Calculated properties

| crystal | case | method | remark | result |
|---|---|---|---|---|
| (2×2)-O_hcp/Ru(0001) at θ_O = 0.25 | Mo atom (in Cl4Mo; bonded to 4 Cl, and to 3 Ru of the surface) of reacted MoCl5 (split into Cl4Mo (on Ru) and Cl (on Ru)), adsorbed at a surface density of 0.99 × 10¹⁴ per cm² | RPBE ΔSCF on r²SCAN+rVV10 geometries | not checked against measurements; other products may be lower; less sure for a transition metal in a compound | Mo 3d5/2 binding energy plus the adsorbate-free surface's work function minus the 3d5/2 binding energy of Mo bonded to 6 C in gaseous molybdenum hexacarbonyl -1.18 eV |
| α-cristobalite SiO₂ (101) with silanol number αOH = 4.9 nm⁻² (single silanols) | Mo atom (in Cl3HMo; bonded to H and 3 Cl, and to O of the surface) of the adsorbed product of the step O-MoCl4* + AlHMe2 → O-MoHCl3* + AlMe2Cl (earlier: MoCl5 binds at O-H and loses Cl as HCl), adsorbed at a surface density of 0.61 × 10¹⁴ per cm² | r²SCAN ΔSCF on r²SCAN+rVV10 geometries | not checked against measurements; the product may have lower forms; less sure, as electrons probably drifted into a level that the hole pulls down; about the mean of a spin-split line; functionals disagree widely; less sure for a transition metal in a compound | core-level Mo 3d5/2 binding-energy shift (relative to Mo bonded to 6 C in gaseous hexacarbonylmolybdenum) 3.12 eV; final-state (screening) part of the Mo 3d5/2 shift (relative to Mo bonded to 6 C in gaseous hexacarbonylmolybdenum) -0.37 eV |
| clean Al(111) surface | Mo atom (in Cl3Mo; bonded to 3 Cl, and to 7 Al of the surface) of the adsorbed product of the step MoCl4* → MoCl3* + Cl* (earlier: MoCl5 dissociates at its bond to Cl), adsorbed at a surface density of 0.91 × 10¹⁴ per cm² | PBEsol ΔSCF on r²SCAN+rVV10 geometries | not checked against measurements; the product may have lower forms; less sure for a transition metal in a compound | Mo 3d5/2 binding energy plus the adsorbate-free surface's work function minus the 3d5/2 binding energy of Mo bonded to 6 C in gaseous molybdenum hexacarbonyl -3.37 eV |
| clean Mo(110) surface | Mo atom (bonded to 2 O and 2 Cl, and to 2 Mo of the surface) of intact adsorbed MoO2Cl2, adsorbed at a surface density of 0.89 × 10¹⁴ per cm² | PBEsol ΔSCF on r²SCAN+rVV10 geometries | not checked against measurements; partly dissociated, with a bond stretched by over 18%; at best metastable, as a reacted form is lower; less sure for a transition metal in a compound | Mo 3d5/2 core-electron binding energy shift (ΔCEBE) from Mo attached to 2 O and 2 Cl in an isolated MoO₂Cl₂ molecule after adding the work function of the surface without adsorbate -6.31 eV |